| compound | space group | system | method | result |
|---|---|---|---|---|
| Zn<sub>5</sub>RhY<sub>6</sub> | C2/m | gold-on-zinc substitution (next to 8 Y and 6 Zn), 1 out of 15 | DFT-HSE06 | density of states within about 0.4 eV of the Fermi energy 0.518 states/eV per atom |
| Fe2Si | P-3m1 | Sn substituting for Si, 1 in 12 | DFT-HSE06 | density of states within about 0.4 eV of the Fermi energy 0.367 states/eV per atom; spin polarization near the Fermi level -31.22 %; net magnetic moment of the simulation cell (spin only) 53.79 Bohr magnetons; largest atomic spin magnetic moment 2.983 Bohr magnetons |
| Cu3Au-type Ni<sub>3</sub>Pt | - | tungsten-on-platinum substitution, 1 out of 8 | SCAN+rVV10 | density of states within about 0.4 eV of the Fermi energy 0.952 states/eV per atom; spin polarization near the Fermi level -51.20 %; net magnetic moment of the simulation cell (spin only) 20.06 Bohr magnetons; largest atomic spin magnetic moment 0.922 Bohr magnetons |
| ReMo<sub>3</sub>S<sub>4</sub>Se<sub>4</sub> | Pmm2 | neutral interstitial hydrogen atom, 24 atoms/cell | SCAN | density of states within about 0.4 eV of the Fermi energy 0.402 states/eV per atom |
| Al<sub>6</sub>CuPt | Pmmm | cadmium-on-aluminum substitution (site 1 of 3), 1 out of 24 | DFT-PBEsol | density of states within about 0.4 eV of the Fermi energy 0.377 states/eV per atom |
| Zr2TiVS8 | P2/m | Cl substituting for S (site 4 of 4), 1 in 16 | HSE06+D3(BJ) | density of states within about 0.4 eV of the Fermi energy 0.011 states/eV per atom; net magnetic moment of the simulation cell (spin only) 3 Bohr magnetons; largest atomic spin magnetic moment 1.784 Bohr magnetons |
| TaZrSe<sub>2</sub>Te<sub>2</sub> | P-3m1 | - | r2SCAN+D3(BJ) | density of states within about 0.4 eV of the Fermi energy 0.390 states/eV per atom |
| Nb<sub>2</sub>ScB<sub>6</sub> | P-31m | neutral scandium-site vacancy, 54 atoms/cell | r2SCAN+SOC | density of states within about 0.4 eV of the Fermi energy 0.185 states/eV per atom |
| ZrTi2N | Cmmm | Nb substituting for Ti, 1 in 18 | DFT-r2SCAN | density of states within about 0.4 eV of the Fermi energy 0.535 states/eV per atom |
| Sc6As4TeS | C2/m | - | WC | density of states within about 0.4 eV of the Fermi energy 0.357 states/eV per atom |
| LaMgSi<sub>2</sub> | I4<sub>1</sub>/amd | - | DFT-PBEsol | density of states within about 0.4 eV of the Fermi energy 0.282 states/eV per atom |
| Pd<sub>4</sub>Zr<sub>3</sub> | R-3 | - | DFT-PBEsol | density of states within about 0.4 eV of the Fermi energy 0.799 states/eV per atom |
| HgCu<sub>2</sub>GeSe<sub>2</sub>Te<sub>2</sub> | C2 | - | WC | density of states within about 0.4 eV of the Fermi energy 0.175 states/eV per atom |
| 1T-PtSe2 | P-3m1 | Ir substituting for Pt, 1 in 18 | vdW-DF-cx | density of states within about 0.4 eV of the Fermi energy 0.235 states/eV per atom |
| W5Mo3 | Pmm2 | neutral Mo vacancy (next to 6 Mo and 2 W), 32-atom cell | DFT-PBEsol | density of states within about 0.4 eV of the Fermi energy 0.557 states/eV per atom |
| HfTaS2Se2 | C2/m | - | HSE06+D3(BJ) | density of states within about 0.4 eV of the Fermi energy 0.282 states/eV per atom |